{"formula": "amorphous Ga2O3", "case": "Ga atom (neighbours O at 1.84, 1.85, 1.86 and 1.88 Å; nearest metal Ga at 3.10 Å; 4.0 Å from the defect) at an O vacancy (charge +1; the missing O was bonded to 3 Ga; nearest metals Ga at 1.7 Å, Ga at 1.9 Å, Ga at 2.0 Å, Ga at 3.1 Å and Ga at 3.4 Å)", "xc": "LAK on r2SCAN geometries", "remark": "a learned potential made the glass; this form is never the stable one in HSE06", "local s spin magnetization inside the PAW sphere [electrons]": 0.006, "atomic p spin population (PAW sphere) [electrons]": 0.005, "d-orbital spin population in the atom's PAW sphere [electrons]": 0.000}
{"formula": "amorphous Ga-Zn oxide (Ga:Zn = 5:1)", "case": "O atom (neighbours Ga at 1.87 Å (which has 4 O), Ga at 1.90 Å (3 O), Zn at 2.05 Å (4 O), Zn at 2.23 Å (5 O); 3.41 Å from the defect) at an O vacancy (charge +1; the missing O was bonded to 3 Ga; nearest metals Ga at 2.0 Å, Ga at 2.4 Å, Ga at 2.5 Å, Ga at 3.1 Å and Zn at 3.5 Å)", "xc": "HSE06 on r2SCAN geometries", "remark": "a learned potential made the glass; this form is never the stable one in HSE06", "local s spin magnetization inside the PAW sphere [electrons]": 0.010, "atomic p spin population (PAW sphere) [electrons]": 0.051}
{"formula": "amorphous In-Ga-Zn oxide (In:Ga:Zn = 1:2:1)", "case": "O atom (neighbours Ga at 1.84 Å (which has 3 O), Zn at 2.11 Å (5 O), In at 2.17 Å (5 O), In at 2.35 Å (5 O); 2.35 Å from the defect) at an O vacancy (charge +1; the missing O was bonded to 1 In, 2 Ga and 1 Zn; nearest metals Ga at 1.9 Å, Zn at 2.0 Å, In at 2.3 Å, Ga at 2.5 Å and Ga at 3.1 Å)", "xc": "LAK on r2SCAN geometries", "remark": "a learned potential made the glass; this form is never the stable one in HSE06", "local s spin magnetization inside the PAW sphere [electrons]": 0.007, "atomic p spin population (PAW sphere) [electrons]": 0.076}
{"formula": "amorphous oxide with a metal composition of In:Ga:Zn = 1:1:2", "case": "O atom (neighbours Zn at 1.81 Å (which has 3 O), Zn at 1.97 Å (4 O), In at 2.08 Å (4 O); 3.97 Å from the defect) at an O vacancy holding one H (charge 0; as H on metal; the missing O was bonded to 3 In and 1 Zn; nearest metals Zn at 1.9 Å, In at 2.2 Å, In at 2.8 Å, In at 3.4 Å and Zn at 3.8 Å)", "xc": "LAK on r2SCAN geometries", "remark": "a learned potential made the glass; this form is never the stable one in HSE06", "local s spin magnetization inside the PAW sphere [electrons]": 0.006, "atomic p spin population (PAW sphere) [electrons]": 0.114}